Computed values

[r2SCAN with spin–orbit coupling] Fe2Rh3Zn (P4/mmm): MCA constant = 0.19 MJ/m³, MAE = 0.046 meV per magnetic atom, μ₀H_a = 0.35 T, κ (magnetic hardness) = 0.36, theoretical maximum energy product = 273 kJ/m³
[r2SCAN+rVV10 with HSE06 band edges] film of monoclinic Ta2Se3(10-1) on orthorhombic Cd2GeAs4(001) (remark: this method failed a lab check: a barrier's change between two metals on one substrate): Ec − EF at the interface = 0.60 eV, EF − Ev at the interface = 0.13 eV
[r2SCAN meta-GGA] NaScP2S6 (Fdd2): Na a-axis RMS displacement at 298 K = 0.185 angstrom, root-mean-square displacement of sodium atoms along b at 298 K = 0.192 angstrom, r.m.s. amplitude of thermal vibration of Na along the c-axis at T = 298 K = 0.165 angstrom, Sc a-axis RMS displacement at 298 K = 0.144 angstrom, root-mean-square displacement of scandium atoms along b at 298 K = 0.124 angstrom, r.m.s. amplitude of thermal vibration of Sc along the c-axis at T = 298 K = 0.107 angstrom
[r2SCAN+rVV10] LiCeI4 (P2/m): calculated minimum direct band gap = 1.03 eV
[r2SCAN with spin–orbit coupling] BaMnSbF (P4/nmm): Mn orbital moment for magnetization along the c axis = 0.033 μB, m_orb(Mn) for M ∥ a = 0.025 μB
[r2SCAN with spin–orbit coupling] La2Mn2Zn15 (R-3m): MCA constant = -0.099 MJ/m³, MAE = -0.097 meV per magnetic atom
[r2SCAN meta-GGA] glassy (Bi2O3)0.22(SiO2)0.317(TeO2)0.463 (remark: a learned potential made the glass): ε(0) = 18.092
[r2SCAN+rVV10] NaAuUSe3 (Cmcm): magnitude of e²qQ/h at the Au site = 121 MHz, frequency of the uppermost Au NQR line = 61.7 MHz
[r2SCAN meta-GGA] LaTiTaIr2 (I-4m2), Ir-193 Moessbauer spectrometry: quadrupole splitting (QS) at the Ir site = -3.71 mm/s, electric field gradient Vzz at Ir = -23.8 ×10²¹ V/m², ηQ(Ir) = 0.27
[r2SCAN meta-GGA] MgGeIrO6 (P-31c): electric field gradient Vzz at Ir = 6.84 ×10²¹ V/m², ηQ(Ir) = 0.07, magnitude of e²qQ/h at the Ir site = 135 MHz, frequency of the uppermost Ir NQR line = 67.5 MHz
[r2SCAN meta-GGA] Sr5Au2Zn (I4/mcm): ηQ(Zn) = 0.00
[r2SCAN meta-GGA] ErAu3Al7 (R-3c): electric field gradient Vzz at Au = -6.00 ×10²¹ V/m², ηQ(Au) = 0.84, magnitude of e²qQ/h at the Au site = 79.4 MHz, frequency of the uppermost Au NQR line = 44.1 MHz
[r2SCAN+rVV10] monoclinic Ta2Te3(20-1) on top of rhombohedral Sb2TeSe2(0001): interface dipole = 0.27 eV
[r2SCAN meta-GGA] CaMgAu2 (R-3m): electric field gradient Vzz at Au = 14.7 ×10²¹ V/m², ηQ(Au) = 0.00, magnitude of e²qQ/h at the Au site = 194 MHz, frequency of the uppermost Au NQR line = 97.1 MHz
[r2SCAN shifted to the HSE06 gap] K2Os(OH)6 (P-1): calculated energy difference ΔE (absorption onset minus band gap) = 0.12 eV, E_onset (direct absorption, α = 10/μm) = 3.53 eV, linear absorption coefficient (direct transitions, 589 nm) = 0.00 per μm, ideal solar cell efficiency η (thickness L = 0.5 μm, direct absorption) = 8.3 %
[r2SCAN meta-GGA] NaHg2AcF8 (P2/m): magnitude of e²qQ/h at the Hg site = 112 MHz, frequency of the uppermost Hg NQR line = 57.1 MHz
[r2SCAN with spin–orbit coupling] ScNiRh4Ga2 (P4/mmm): Rh orbital moment for magnetization along the c axis = 0.015 μB, m_orb(Rh) for M ∥ a = 0.010 μB
[r2SCAN+rVV10] LiAuBr4 (P2_1/c): electric field gradient Vzz at Au = -3.07 ×10²¹ V/m², ηQ(Au) = 0.62
[HSE06 with spin–orbit coupling] BaMg5Sb4 (P-3m1): Sa (undoped, 300 K) = -676 μV K⁻¹, undoped c-axis Seebeck coefficient at 300 K = 733 μV K⁻¹
[r2SCAN meta-GGA] Sc2O3/SiGe gate stack (remark: a learned potential made the glass; this method failed its lab check): ρ (insulator) = 3.718 g/cm3, optical permittivity of the dielectric = 4.258
[r2SCAN shifted to the HSE06 gap] barium nitridoborate (Immm): E_onset (direct absorption, α = 10/μm) = 4.03 eV
[r2SCAN meta-GGA] La5Ag (Cm): mean Bader basin volume V_Bader of La = 35.3 Å3, mean Bader basin volume V_Bader of Ag = 33.2 Å3
[r2SCAN meta-GGA] Cu5ZnO8 (F-43m) (remark: The state that began with all its spins parallel has reversed spins on Cu1, and lies 36 meV per spin above this order in r2SCAN, which is far more than spins in those directions do in the model. So its spins don't follow the model, and none of these values can be relied on): θCW = 239 K
[r2SCAN meta-GGA] CsAuI4O12 (P-1), 197Au Mössbauer spectrum: quadrupole splitting (QS) at the Au site = -0.45 mm/s, electric field gradient Vzz at Au = -3.94 ×10²¹ V/m², ηQ(Au) = 0.63